Computed values

Q: What does r2SCAN molecular dynamics give for the recoil ejection of Ga from the surface of GaN (0001) bearing three Cl atoms for each four Ga atoms of the top layer (Ga pushed directly away from the surface along its normal, 3 Ga-N and 2 Ga-Cl bonds holding it, 2.12 Å beneath the uppermost atom, 1.05 nm² cell at 0 K) (remark: not checked against measurements; may be off, as the trajectory didn't conserve energy well)?
A: The estimated outward kinetic energy of the ejected GaCl3 after a recoil of 7.093 eV is 0.21 eV.